Formula & System & Functional & Result \\
\hline
wurtzite GaN with Y on 16.7% of the cation sites & (0001) film at +3% biaxial strain, one quasi-random Ga40Y8N48 cell, lowest unconstrained path found for polarization reversal in 48 formula units & r2SCAN+rVV10 & V_TS per cation 25.65 Å³; ratio of lattice constants c/a at the transition state 1.530; computed band gap E_g (at the transition state) 1.72 eV \\
Hf0.5Zr0.5O2:Te (Pca2₁, Te on 6.25% of cation sites) & fully relaxed, single Hf15Zr15Te2O64 SQS & r2SCAN+rVV10 & volume per cation 33.83 Å³; ⟨δ_polar⟩ of the anions from fluorite sites 0.279 Å \\
polar orthorhombic HfO2 (space group 29) with cation-site Ba at 3.12% and compensating O vacancies on 1.56% of the O sublattice & (001) film, ε_xx = ε_yy = +1%, single SQS cell (Hf31BaO63) & r2SCAN+rVV10 & volume per cation 33.89 Å³; ⟨δ_polar⟩ of the anions from fluorite sites 0.278 Å; in-plane film stress, averaged over the two in-plane directions (tensile > 0) 4.3 GPa \\
polar orthorhombic Hf0.5Zr0.5O2 (space group 29) with cation-site Gd at 6.25% and compensating O vacancies on 1.56% of the O sublattice & on a (111) polar-phase template at -1% epitaxial strain, in its own energetically favored orientation, one Hf15Zr15Gd2O63 quasirandom configuration & r2SCAN+rVV10 & volume per cation 33.59 Å³; in-plane film stress, averaged over the two in-plane directions (tensile > 0) -3.6 GPa \\
layered hexagonal AlN alloyed with Mg and Ta (25% and 12.5% of the cation sublattice, respectively), flat layers imposed & lattice-matched in plane to wurtzite (0001), biaxially strained by 0%, one SQS supercell (Al30Mg12Ta6N48) & r2SCAN+rVV10 & volume per cation 20.01 Å³; unit-cell c/a ratio 1.388; in-plane film stress, averaged over the two in-plane directions (tensile > 0) -27.0 GPa \\
Ca-Ti codoped zincblende GaN with 16.7% and 16.7% of the cations replaced, respectively & fully relaxed, single Ga32Ca8Ti8N48 SQS & r2SCAN+rVV10 & volume per cation 24.75 Å³ \\
antipolar orthorhombic (Pbca) HfO2 with Al on 12.5% of the cation sites, Ge on 6.25% of the cation sites and compensating vacancies on 3.12% of the O sites & stress-free, one quasi-random Hf26Al4Ge2O62 cell & r2SCAN+rVV10 & volume per cation 32.13 Å³ \\
layered hexagonal (held flat) GaN with Sc on 16.7% of the cation sites & clamped to the wurtzite phase's (0001) plane at -3% biaxial strain, one quasi-random Ga40Sc8N48 cell & r2SCAN+rVV10 & volume per cation 24.47 Å³; unit-cell c/a ratio 1.829; in-plane film stress, averaged over the two in-plane directions (tensile > 0) -17.5 GPa \\
polar o-phase Hf0.5Zr0.5O2 (Pca2_1) doped with Al on 6.25% of cation sites, with 1.56% of the O sites vacant for charge compensation and a further 3.12% vacant uncompensated & σ = 0, Hf15Zr15Al2O61 SQS (one configuration), homogeneous P reversal through P4_2/nmc & r2SCAN+rVV10 & V_TS per cation 33.20 Å³; computed band gap E_g (at the transition state) 1.20 eV \\
Hf0.25Zr0.75O2, polar orthorhombic phase (Pca21) & zero stress, one Zr24Hf8O64 SQS supercell, coherent switching, oxygen moving across the cation planes, Pbcm pathway & r2SCAN+rVV10 & V_TS per cation 32.83 Å³; computed band gap E_g (at the transition state) 4.58 eV \\
scandium-doped AlN, rocksalt phase, doping level 12.5% of cation sites & fully relaxed, single Al42Sc6N48 SQS & r2SCAN+rVV10 & volume per cation 17.28 Å³ \\
wurtzite AlN with Zn on 16.7% of the cation sites and Ti on 16.7% of the cation sites & (0001) film at +3% biaxial strain, one quasi-random Al32Zn8Ti8N48 cell & r2SCAN+rVV10 & volume per cation 22.49 Å³; unit-cell c/a ratio 1.501; mean internal coordinate u 0.3955; in-plane film stress, averaged over the two in-plane directions (tensile > 0) 10.1 GPa \\